Calculations on a helium interstitial (He_i) in Lu2UO6 (space group P4_2/mnm, #136) with r2SCAN yield a binding energy of one added He atom of -1.01 eV, a volume that one added He atom takes up of 1.8 Å³ and a change of the cell's net moment with one He atom added of 0.00 μB.
Calculations on interstitial He in NaTaPd6 (space group P4/mmm) with r2SCAN yield a binding energy of one added He atom of -2.14 eV, a volume that one added He atom takes up of 9.5 Å³ and a change of the cell's net moment with one He atom added of 0.00 μB.
With r2SCAN, we obtain for a helium interstitial (He_i) in ordered Rb0.5K0.5AlTaO3F3 (space group Cm, #8) (remark: in a cell of 18 atoms) a binding energy of one added He atom of -0.17 eV and a volume that one added He atom takes up of 3.1 Å³.
Calculations on a helium interstitial (He_i) in Sc6Zr2WC8 (space group R-3, #148) with r2SCAN (remark: in a cell of 17 atoms) yield a binding energy of one added He atom of -0.56 eV and a volume that one added He atom takes up of 1.5 Å³.
With r2SCAN, we obtain for a helium interstitial (He_i) in NaHf2N3 (space group P6_3/mmc, #194) a binding energy of one added He atom of -0.86 eV, a volume that one added He atom takes up of 3.2 Å³ and a change of the cell's net moment with one He atom added of 0.00 μB.
Calculations on a helium interstitial (He_i) in Lu2OsAl3 (space group P6_3/mmc, #194) with r2SCAN (remark: in a cell of 24 atoms) yield a binding energy of one added He atom of -2.28 eV and a volume that one added He atom takes up of 6.4 Å³.
Calculations on a helium interstitial (He_i) in YPdCu4 (space group F-43m, #216) with r2SCAN (remark: in a cell of 24 atoms) yield a binding energy of one added He atom of -2.85 eV and a volume that one added He atom takes up of 10.7 Å³.
Calculations on a helium interstitial (He_i) in NaZr2N3 (space group P-3m1, #164) with r2SCAN yield a binding energy of one added He atom of -1.20 eV, a volume that one added He atom takes up of 5.9 Å³ and a change of the cell's net moment with one He atom added of 0.00 μB.